{"compound": "rhombohedral Bi2Se3", "space_group": "R-3m", "system": "Cr on Bi's site, with the pure elements as reservoirs", "method": "rev-vdW-DF2 with HSE06 band edges", "remark": "not checked against measurements", "defect formation energy E^f for a mid-gap Fermi level [eV]": 0.08, "ground-state defect charge for E_F − E_V = E_g/2 [e]": 0.00}